Calculated properties

The indium 3d5/2 core state in In<sub>3</sub>AlN<sub>4</sub> (#8) was studied in HSE06 hybrid DFT, where its E<sub>B</sub> referred to the valence-band maximum (VBM) equals 440.05 eV.
The tellurium 3d5/2 core state in Ge<sub>2</sub>TeSe (#166) was studied in HSE06 hybrid DFT, where its E<sub>B</sub> referred to the valence-band maximum (VBM) equals 569.67 eV.